Compound & Symmetry & Case & Method & Remark & Result & experiment \\
\hline
BeB2C2 & Pmmn, #59 & - & the study of doping limits (r²SCAN, against HSE06's band edges) & - & n-type doping limit (E_CBM − E_F) -1.49 eV; p-type doping limit above the VBM 0.43 eV & - \\
SnCa2O4 & Pbam, #55 & - & QSGW & - & theoretical bandgap energy 6.45 eV & band gap = 5.05 eV \\
Be16Si16BiAs31 & C2, #5 & - & r²SCAN & - & minimum directional electron effective mass 0.35 m_0; m*_e along the heaviest axis 0.57 m_0; vertical energy gap from the conduction band edge to the next band up 0.07 eV; minimum interband spacing to the next-higher band over near-edge electron states 0.04 eV; splitting between the spin-up and spin-down conduction band minima 0.00 eV; m_h* along the lightest direction 0.25 m_0 & - \\
ordered PbSe0.25S0.75 & R-3m, #166 & - & r²SCAN & - & enthalpy of formation -0.66 eV/atom & - \\
Bi2MgCa2 & Cmc21, #36 & - & r²SCAN+rVV10 & - & bulk elastic modulus 33 GPa & - \\
Te2SeO7 & Pmn21 & - & r²SCAN+rVV10 & - & shear modulus 20 GPa; Young's modulus (Y) 51 GPa & - \\
Rb2MgWO10P2 & P1, #1 & - & HSE06 & - & theoretical bandgap energy 4.70 eV & - \\
hexagonal NbSi2 & - & - & r²SCAN & - & room-temperature resistivity 30.9 μΩ·cm & resistivity = 50 μΩ cm \\
Ba3N & P63/mcm, #193 & - & r²SCAN+rVV10 & - & mass density 3.95 g/cc; energy above the lowest-energy combination of other phases -5 meV atom⁻¹; cohesive energy E_c 3.35 eV/atom; density of states at the Fermi level 0.68 per eV per atom & - \\
Nb5Si3B(10-10) & P63/mcm, #193 & - & PBEsol & - & surface energy γ 2.48 J/m^2 & - \\
wurtz-stannite MgCu2SiS4 & - & - & r²SCAN & - & lowest antisite pair formation energy 0.35 eV & - \\
YGe64 & P-43m, #215 & Al_i defect & r²SCAN & - & change in total cell magnetisation on addition of one aluminum atom 0.00 μ_B & - \\
Pd7Ba2(10-11) & R-3m, #166 & - & r²SCAN & - & surface energy γ 1.08 J/m^2 & - \\
Zn2Ta & P63/mmc, #194 & - & r²SCAN & - & magnetic moment 0.00 μ_B/atom & - \\
Co10FeB3 & Fm-3m, #225 & Ag in dilute solid solution & r²SCAN & - & silver heat of solution 1.25 eV; ΔH_sol(Ag) at saturation 1.25 eV; volume change per Ag solute atom 6.0 Å^3 & - \\
LiGe3SbTe5 & R3m, #160 & - & HSE06 & - & magnetic moment 0.00 μ_B/atom & - \\
Hf2CuAs & P21/m & (012) surface & r²SCAN+rVV10 & - & surface energy γ 1.87 J/m^2 & - \\
MoWTi10C6 & Cm, #8 & nonmagnetic calculation & r²SCAN & - & theoretical bandgap energy 0.00 eV & - \\
Al2Fe8Si & R-3m, #166 & - & r²SCAN & - & magnetic moment 1.70 μ_B/atom & - \\
chalcopyrite GaAgSe2 & - & - & r²SCAN & - & mass density 5.60 g/cc; energy above the lowest-energy combination of other phases -39 meV atom⁻¹; cohesive energy E_c 3.23 eV/atom & density = 5.7 g/cm³ (chalcopyrite, 298 K), cohesive energy = 3.651 eV per atom (mass spectrometry) \\
pyrochlore Ir2In2O7 & - & double counting: following, kelvin: 600 & r²SCAN+DMFT at 600 K & - & DMFT magnetic-ion character of the band-edge states (lesser of the two edge values, 0 if there is no gap or a broad band defines it) 0.00 % & - \\
ScAlN2 & Pmc21 & - & derived from a search for surface states (r²SCAN) & may differ on a face or cut of like energy & surface-to-bulk band gap ratio (semilocal DFT) 71 % & - \\
AlSc3B & Pm-3m, #221 & - & r²SCAN & - & volume 20.0 Å³ per atom & - \\
CuNi2Y2 & Immm, #71 & - & r²SCAN & - & bulk elastic modulus 99 GPa & - \\
A15 V3As(210) & Pm-3n, #223 & - & PBEsol & - & work function Φ 4.32 eV & - \\
CaIrO3 & Pnma & (100) surface, slab: large & r²SCAN & - & r²SCAN ΔE_ads(H) -1.28 eV; energy of adsorption of CH3 (r²SCAN meta-GGA) -0.04 eV; r2SCAN adsorption energy of H relative to that of CH3 -1.24 eV & - \\
InAuGd(10-11) & P-62m, #189 & - & r²SCAN & - & surface energy γ 1.14 J/m^2 & - \\
Sr2Rh2Ga & C2/c & (100) surface & r²SCAN+rVV10 & - & surface energy γ 1.05 J/m^2 & - \\
RhNi2Mo & Pmm2, #25 & C_i defect & r²SCAN & - & interstitial carbon binding energy -0.99 eV; relaxation volume of one C interstitial 8.1 Å^3; change in total cell magnetisation on addition of one carbon atom 0.00 μ_B & - \\
Sc5Ge2Se2 & Cmce, #64 & - & r²SCAN+rVV10 & - & shear modulus 49 GPa; Young's modulus (Y) 123 GPa & - \\
KMgIn3 & I-4m2 & - & r²SCAN & - & enthalpy of formation -0.22 eV/atom & - \\
Li6Si2O7 & P-421m, #113 & - & r²SCAN & - & mass density 2.43 g/cc; energy above the lowest-energy combination of other phases 16 meV atom⁻¹; cohesive energy E_c 5.17 eV/atom & - \\